Calculated properties

We ran DFT-r2SCAN on HfGeO4 [I41/a] (face: (0 0 1)) and found that its surface energy γ of the (001) face with its energetically favored termination is 1.19 J m-2.